We ran PET-OMAD-S (machine-learned potential) on CoPt<sub>3</sub>Si<sub>8</sub> (Pm-3m) and found that its transverse speed of sound in a polycrystal is 2.181 km/s and its elastic Debye temperature is 298.1 K.

When NiAgCu3 (R3m) is calculated with DFT (PBEsol), the transverse speed of sound in a polycrystal is 2.445 km/s and the elastic Debye temperature is 354.3 K.

When Al4ZrTiO10 (Amm2) is calculated with DFT (PBEsol), the transverse speed of sound in a polycrystal is 4.703 km/s and the elastic Debye temperature is 710.2 K.

When Al<sub>3</sub>AsSb<sub>2</sub> (P-4m2) is calculated with DFT (PBEsol), the transverse speed of sound in a polycrystal is 2.779 km/s and the elastic Debye temperature is 307.1 K.

We ran PET-MAD-S 1.6 (machine-learned potential) on Cd2Hg2SSe3 (Pm) and found that its transverse speed of sound in a polycrystal is 1.441 km/s and its elastic Debye temperature is 158.6 K.

When CsRb<sub>3</sub>AuI<sub>2</sub>Cl (Pm) is calculated with DFT (PBEsol), the transverse speed of sound in a polycrystal is 1.167 km/s and the elastic Debye temperature is 109.5 K.

When Na<sub>2</sub>Be<sub>2</sub>AsP (C2/m) is calculated with PET-MAD-S 1.6+D3(BJ) (machine-learned potential), the transverse speed of sound in a polycrystal is 3.912 km/s and the elastic Debye temperature is 495.9 K.

We ran PET-OMAD-S (machine-learned potential) on MoWRh<sub>6</sub> (P-6m2) and found that its transverse speed of sound in a polycrystal is 3.098 km/s and its elastic Debye temperature is 429.6 K.

We ran r2SCAN meta-GGA on Na<sub>2</sub>CuBi (Cmcm) and found that its transverse speed of sound in a polycrystal is 1.663 km/s and its elastic Debye temperature is 186.9 K.

We ran DFT (PBEsol) on Sr<sub>4</sub>Ir<sub>2</sub>Pt<sub>2</sub>C<sub>3</sub>N (Fmmm) and found that its transverse speed of sound in a polycrystal is 2.360 km/s and its elastic Debye temperature is 294.0 K.

When KNaIn<sub>2</sub>I<sub>2</sub>Br<sub>2</sub> (P2/m) is calculated with DFT (PBEsol), the transverse speed of sound in a polycrystal is 1.298 km/s and the elastic Debye temperature is 130.9 K.

When SrCa<sub>5</sub>S<sub>2</sub>Se<sub>4</sub> (C2/m) is calculated with PET-OMat-S (machine-learned potential), the transverse speed of sound in a polycrystal is 3.049 km/s and the elastic Debye temperature is 338.2 K.

When Mg<sub>3</sub>ZnGe<sub>2</sub>O<sub>8</sub> (R-3m) is calculated with DFT (PBEsol), the transverse speed of sound in a polycrystal is 4.358 km/s and the elastic Debye temperature is 667.2 K.

We ran PET-OMat-S (machine-learned potential) on Mg<sub>4</sub>Pt<sub>3</sub>AuGa<sub>2</sub> (C2) and found that its transverse speed of sound in a polycrystal is 1.853 km/s and its elastic Debye temperature is 235.5 K.

We ran PET-MAD-S 1.6 (machine-learned potential) on RbKTl<sub>2</sub>BrCl<sub>3</sub> (Pm) and found that its transverse speed of sound in a polycrystal is 1.325 km/s and its elastic Debye temperature is 135.4 K.

When Sc<sub>3</sub>Hf<sub>2</sub>ZrP<sub>6</sub> (C2/m) is calculated with MACE-MPA-0 (machine-learned potential), the transverse speed of sound in a polycrystal is 3.731 km/s and the elastic Debye temperature is 467.4 K.